Simulation summary

underdense amorphous InGaZnO4 of density 4.75 g/cm³, O atom (bonded to 1 In and 2 Zn; 2.92 Å from the defect) at interstitial H (charge -1; as H on metal; nearest metals Ga at 1.6 Å, In at 2.2 Å, Zn at 3.5 Å, Zn at 3.8 Å and In at 4.0 Å)
functional: HSE06 on r2SCAN geometries
remark: such values missed their lab check; a learned potential made the glass; usually not the lowest form at this charge
NQCC C_Q for ¹⁷O: 3.20 MHz